DFT results

compound, space group, measured, functional, result
CaSn(BO₃)₂, R-3, "refractive index 1.778 (nordenskiöldine, at 589 nm, in the basal plane), size of the birefringence 0.118 (nordenskioldine)", HSE06, electronic permittivity 2.99; refractive index 1.73; birefringence 0.117; reflectance below the gap 0.071; electronic polarisability 10.5 Å³ per formula unit
TbBi₂O₄I, P4/mmm, -, r2SCAN, electronic permittivity 5.97; ionic permittivity 19.6; refractive index 2.44; birefringence 0.190; reflectance below the gap 0.176; electronic polarisability 22.1 Å³ per formula unit
reidite-type HfSiO₄, -, HfSiO4 (phase not stated): electronic permittivity 3.8, HSE06, electronic permittivity 3.86; refractive index 1.96; birefringence 0.012; reflectance below the gap 0.106; electronic polarisability 6.78 Å³ per formula unit
PbZrO3, Amm2, "PbZrO3 (Pbam): electronic permittivity 4.8, refractive index 2.18 (at 589 nm, middle principal value)", HSE06, electronic permittivity 5.16; refractive index 2.27; birefringence 0.074; reflectance below the gap 0.151; electronic polarisability 10.2 Å³ per formula unit
Cu₃TaTe₂S₂, Cmm2, -, r2SCAN, electronic permittivity 7.21; ionic permittivity 0.29; refractive index 2.69; birefringence 0.184; reflectance below the gap 0.209; electronic polarisability 30.3 Å³ per formula unit
magnesium tantalum niobium oxide (MgTaNbO₆), P2₁2₁2, -, r2SCAN, electronic permittivity 4.37; ionic permittivity 15.3; refractive index 2.09; birefringence 0.184; reflectance below the gap 0.125; electronic polarisability 12.9 Å³ per formula unit
lanthanum cobalt oxide (La₃CoO₆), Cmc2₁, -, r2SCAN+U and HSE06, electronic permittivity 4.14; ionic permittivity 13.7; refractive index 2.04; birefringence 0.097; reflectance below the gap 0.116; electronic polarisability 19.3 Å³ per formula unit
HgV₂(P₂O₇)₂, P-1, -, r2SCAN+U and HSE06, electronic permittivity 3.08; ionic permittivity 5.02; refractive index 1.75; birefringence 0.103; reflectance below the gap 0.075; electronic polarisability 25.5 Å³ per formula unit
In₂SiTe, I-42d, -, r2SCAN and r2SCAN+rVV10, electronic permittivity 11.8; ionic permittivity 3.17; refractive index 3.44; birefringence 0.010; reflectance below the gap 0.302; electronic polarisability 23.5 Å³ per formula unit
strontium bismuth phosphide (Sr₃BiP), Pnma, -, r2SCAN and r2SCAN+rVV10, electronic permittivity 7.87; ionic permittivity 9.72; refractive index 2.80; birefringence 0.079; reflectance below the gap 0.225; electronic polarisability 30.6 Å³ per formula unit
manganese rhenium oxide (MnRe₂O₈), C2/m, -, r2SCAN+U+rVV10 and HSE06, electronic permittivity 3.28; ionic permittivity 2.51; refractive index 1.81; birefringence 0.100; reflectance below the gap 0.083; electronic polarisability 16.5 Å³ per formula unit
Zn₂OSe, I-42d, -, r2SCAN, electronic permittivity 6.06; ionic permittivity 5.07; refractive index 2.46; birefringence 0.049; reflectance below the gap 0.178; electronic polarisability 9.84 Å³ per formula unit